Simulation summary

CuZr2S4 (space group Fd-3m)
functional: anisotropic Eliashberg theory in r2SCAN
Tc within anisotropic Migdal-Eliashberg theory at the r2SCAN level: 1.4 K

ZnBeSc<sub>2</sub> (space group No. 225)
functional: anisotropic Eliashberg theory in r2SCAN
Tc within anisotropic Migdal-Eliashberg theory at the r2SCAN level: 0.3 K

HfAs (space group No. 194)
functional: anisotropic Eliashberg theory in r2SCAN
Tc within anisotropic Migdal-Eliashberg theory at the r2SCAN level: 0.3 K

CuLiH<sub>3</sub> (space group No. 221)
functional: anisotropic Eliashberg theory in r2SCAN
Tc within anisotropic Migdal-Eliashberg theory at the r2SCAN level: 19.6 K

CuZrHf (space group No. 107)
functional: anisotropic Eliashberg theory in r2SCAN
Tc within anisotropic Migdal-Eliashberg theory at the r2SCAN level: 0.1 K

AuCu3-type Sn<sub>3</sub>Y (space group No. 221)
functional: anisotropic Eliashberg theory in r2SCAN
Tc within anisotropic Migdal-Eliashberg theory at the r2SCAN level: 7.6 K

HgCu<sub>2</sub>Ti (space group No. 225)
functional: anisotropic Eliashberg theory in r2SCAN
Tc within anisotropic Migdal-Eliashberg theory at the r2SCAN level: 0.1 K

InNb<sub>4</sub>Ti (space group No. 65)
functional: anisotropic Eliashberg theory in r2SCAN
Tc within anisotropic Migdal-Eliashberg theory at the r2SCAN level: 4.9 K

YBeBr (space group P-3m1)
functional: anisotropic Eliashberg theory in r2SCAN
Tc within anisotropic Migdal-Eliashberg theory at the r2SCAN level: 2.9 K

Pb<sub>3</sub>Li (space group No. 221)
functional: anisotropic Eliashberg theory in r2SCAN
Tc within anisotropic Migdal-Eliashberg theory at the r2SCAN level: 6.6 K

Rh<sub>6</sub>SrSiSb<sub>3</sub> (space group No. 187)
functional: anisotropic Eliashberg theory in r2SCAN
Tc within anisotropic Migdal-Eliashberg theory at the r2SCAN level: 0.0 K

Be<sub>3</sub>CuMo<sub>2</sub> (space group No. 166)
functional: anisotropic Eliashberg theory in r2SCAN
Tc within anisotropic Migdal-Eliashberg theory at the r2SCAN level: 0.7 K

AlB2-type YB2 (space group P6/mmm)
functional: anisotropic Eliashberg theory in r2SCAN
Tc within anisotropic Migdal-Eliashberg theory at the r2SCAN level: 1.1 K

Al<sub>2</sub>CdZr<sub>6</sub>Mg (space group No. 65)
functional: anisotropic Eliashberg theory in r2SCAN
Tc within anisotropic Migdal-Eliashberg theory at the r2SCAN level: 2.2 K

Be<sub>2</sub>CuRh (space group No. 225)
functional: anisotropic Eliashberg theory in r2SCAN
Tc within anisotropic Migdal-Eliashberg theory at the r2SCAN level: 0.0 K

Cd<sub>2</sub>Mg<sub>6</sub>Sr (space group No. 123)
functional: anisotropic Eliashberg theory in r2SCAN
Tc within anisotropic Migdal-Eliashberg theory at the r2SCAN level: 0.0 K

RuY<sub>2</sub>H<sub>6</sub> (space group No. 225)
functional: anisotropic Eliashberg theory in r2SCAN
Tc within anisotropic Migdal-Eliashberg theory at the r2SCAN level: 1.8 K

HgBa (space group No. 221)
functional: anisotropic Eliashberg theory in r2SCAN
Tc within anisotropic Migdal-Eliashberg theory at the r2SCAN level: 0.4 K
experiment: superconducting temperature = 2.32 K (CsCl type)

Pb<sub>4</sub>AuNi<sub>3</sub>Zr<sub>4</sub> (space group No. 215)
functional: anisotropic Eliashberg theory in r2SCAN
Tc within anisotropic Migdal-Eliashberg theory at the r2SCAN level: 0.0 K

BH (space group Fmmm)
functional: anisotropic Eliashberg theory in r2SCAN
Tc within anisotropic Migdal-Eliashberg theory at the r2SCAN level: 0.0 K

GaTa<sub>3</sub>B<sub>4</sub> (space group No. 187)
functional: anisotropic Eliashberg theory in r2SCAN
Tc within anisotropic Migdal-Eliashberg theory at the r2SCAN level: 0.9 K

Th<sub>2</sub>La (space group No. 164)
functional: anisotropic Eliashberg theory in r2SCAN
Tc within anisotropic Migdal-Eliashberg theory at the r2SCAN level: 8.2 K

Tc<sub>4</sub>ZrSc (space group No. 186)
functional: anisotropic Eliashberg theory in r2SCAN
Tc within anisotropic Migdal-Eliashberg theory at the r2SCAN level: 14.5 K

SrAlSi (space group P-6m2)
functional: anisotropic Eliashberg theory in r2SCAN
Tc within anisotropic Migdal-Eliashberg theory at the r2SCAN level: 5.2 K
experiment: SrAlSi (phase not stated): superconducting temperature = 5.1 K

γ-TiH (space group P42/mmc)
functional: anisotropic Eliashberg theory in r2SCAN
Tc within anisotropic Migdal-Eliashberg theory at the r2SCAN level: 0.0 K

Nb<sub>2</sub>CSe<sub>2</sub> (space group No. 164)
functional: anisotropic Eliashberg theory in r2SCAN
Tc within anisotropic Migdal-Eliashberg theory at the r2SCAN level: 0.3 K

rock-salt TaC
functional: anisotropic Eliashberg theory in r2SCAN
Tc within anisotropic Migdal-Eliashberg theory at the r2SCAN level: 11.7 K
experiment: superconducting temperature = 10.3 K

antiperovskite SnLa<sub>3</sub>C
functional: anisotropic Eliashberg theory in r2SCAN
Tc within anisotropic Migdal-Eliashberg theory at the r2SCAN level: 5.9 K

Ru<sub>4</sub>La<sub>2</sub>BP<sub>3</sub> (space group No. 99)
functional: anisotropic Eliashberg theory in r2SCAN
Tc within anisotropic Migdal-Eliashberg theory at the r2SCAN level: 1.5 K

ZrAs<sub>2</sub> (space group No. 129)
functional: anisotropic Eliashberg theory in r2SCAN
Tc within anisotropic Migdal-Eliashberg theory at the r2SCAN level: 1.6 K

La10Dy2Al3Sn (space group P4/mmm)
functional: anisotropic Eliashberg theory in r2SCAN
Tc within anisotropic Migdal-Eliashberg theory at the r2SCAN level: 10.2 K

Tl<sub>5</sub>Se<sub>4</sub> (space group No. 164)
functional: anisotropic Eliashberg theory in r2SCAN
Tc within anisotropic Migdal-Eliashberg theory at the r2SCAN level: 0.8 K